Mo2Nb3 (I4/mmm, no. 139) by HSE12 => DOS near E_F (about ±0.4 eV) 0.673 states/eV per atom
MnNiCu2 (I4/mmm) by PBEsol => DOS near E_F (about ±0.4 eV) 0.488 states/eV per atom, degree of spin polarisation around E_F -3.96 %, largest on-site spin moment 3.417 μ_B
Ni6Pd (R-3m, no. 166), cobalt dopant on a nickel site (site 2 of 3), 4.17% Co doping by vdW-DF2 => DOS near E_F (about ±0.4 eV) 1.490 states/eV per atom, degree of spin polarisation around E_F -58.64 %, total spin magnetic moment of the cell 16.16 μ_B, largest on-site spin moment 1.679 μ_B
Zr3Ta2C5 (C2/m) by r2SCAN+D3(BJ)-ATM+SOC => DOS near E_F (about ±0.4 eV) 0.245 states/eV per atom
SnZrHf (Pnma, no. 62), neutral vacant tin site, cell size N_atoms = 24 by HSE06 => DOS near E_F (about ±0.4 eV) 0.703 states/eV per atom
Ni3CaO4 (Pm-3n, no. 223), phosphorus dopant on an oxygen site, 1 out of 16 by HSE06 => total spin magnetic moment of the cell 1 μ_B, largest on-site spin moment 0.354 μ_B
AlSc5Mg4 (P4/mmm, no. 123), neutral antisite aluminum on the magnesium sublattice (8-fold site), supercell size: 40 atoms, reference: pure elements by MACE-MPA-0 (machine-learned potential) => formation energy E_f -1.01 eV
CoCu3 (C2/m), (010) surface, 7.4 Å film by HISS => computed band gap 0.00 eV
SiO2 (silicon(IV) oxide) (P1, no. 1), palladium dopant on a silicon site (site 2 of 4), 1 out of 8 by HSE06 => computed largest E_g near the Fermi energy 2.920 eV, computed E_gap (HOMO-LUMO) 2.343 eV [expt.: undoped SiO2 (phase not stated): band gap 9.0 eV (indirect)]
Mo3W3TaN7 (Cm, no. 8), neutral vacant tungsten site (site 2 of 3), cell size N_atoms = 42 by HISS => DOS near E_F (about ±0.4 eV) 0.338 states/eV per atom
Hg2Cd4Se3Te3 (P3m1, no. 156), neutral antisite tellurium on the selenium sublattice (site 1 of 3), cell size N_atoms = 36 by r2SCAN => computed E_gap (HOMO-LUMO) 0.051 eV
LaScHfPt2 (I-4m2) by PBEsol => C33 156.7 GPa, C44 18.98 GPa, ν_H 0.384
Pd2Pt8Rh (C2/m, no. 12) by PET-OMAD-S (machine-learned potential) => VRH shear modulus G 62.93 GPa, aggregate Young's modulus Y (VRH) 174.7 GPa, ν_H 0.388, polycrystalline longitudinal sound velocity 4.234 km/s, transverse elastic wave velocity in the polycrystal 1.810 km/s, θ_D from elastic constants 248.4 K
SnSc3 (Pm-3m, no. 221) by vdW-DF-cx => DOS near E_F (about ±0.4 eV) 1.602 states/eV per atom
Sn6CGe5 (P1), Bi substituting for Sn (site 6 of 6), 1 in 12 by HSE06 => DOS near E_F (about ±0.4 eV) 0.164 states/eV per atom
AuBa2O4 (I4/mmm, no. 139) by PBEsol (remark: without LO-TO splitting) => ω_max(Γ) 557 cm^-1
LiPd2 (Fd-3m), Au substituting for Li, 1 in 8 by MS-PBEl (remark: doubtful: it includes the strain energy of another functional's geometry) => energy of substitution 1.11 eV
NbW3Ta (Fmm2, no. 42) by PET-MAD-S 1.6 (machine-learned potential) => bulk modulus B 191 GPa
CsPH (P1, no. 1), rubidium dopant on a cesium site (10-fold site), 1 out of 12 by PBEsol => energy of substitution 0.15 eV
RuMnScSi2 (I-4m2, no. 119), (100) surface, t_film = 7.7 Å by HSE06 => DOS near E_F (about ±0.2 eV) 0.348 states/eV per atom, degree of spin polarisation around E_F 23.12 %, largest on-site spin moment 4.011 μ_B
CdK2O2 (Pbcn, no. 60) by DSH => computed largest E_g near the Fermi energy 4.391 eV, computed E_gap (HOMO-LUMO) 4.391 eV
Ga3In4Te6Se (P-1, no. 2), neutral antisite tellurium on the gallium sublattice (site 1 of 2), cell size N_atoms = 28 by r2SCAN => DOS near E_F (about ±0.4 eV) 0.409 states/eV per atom
Zn2CdS2Se (R3m, no. 160) by HSE06 => V/N 22.7 Å³/atom
Ta3W2Al6 (Cmmm) by MS-PBEl (remark: doubtful: it includes the strain energy of another functional's geometry) => E_mix (ref. Ta5Al6 and W5Al6, both Cmmm) -5.837 meV atom⁻¹